Simulation summary

| compound | symmetry | case | method | result |
|---|---|---|---|---|
| BaPtGe3 | I4mm | - | r2SCAN meta-GGA | phonon-limited resistivity at room temperature along the most conductive direction (r2SCAN) 18.70 μΩ-cm; r2SCAN electrical resistivity anisotropy ratio (max/min) 1.51; r2SCAN electron-phonon resistivity at 77 K in the Ziman approximation 3.62 μΩ-cm; phonon-limited (1/ρ)(dρ/dT) at room temperature from r2SCAN 0.355 % per K; r2SCAN Drude scattering time τ at room temperature 10.7 fs; r2SCAN plasma frequency 4.65 eV |
| RaPdF6 (radium palladium fluoride) | No. 148 | temperature: 300 | r2SCAN meta-GGA | LTC in the direction of easiest heat flow at room temperature from the phonon Boltzmann equation at the r2SCAN level 3.71 W m⁻¹ K⁻¹; lattice thermal conductivity along the least conductive direction at room temperature (r2SCAN) 1.76 W m⁻¹ K⁻¹; κ_ph anisotropy (most conductive over least conductive direction) at room temperature in r2SCAN 2.1; κ_L (avg., isotopically pure, 300 K, r2SCAN-BTE) 2.41 W m⁻¹ K⁻¹; mean phonon Γ/ω (r2SCAN, 300 K) 2.9 %; wave-like tunneling fraction of the lattice thermal conductivity at room temperature from the Boltzmann transport equation with r2SCAN 5 % |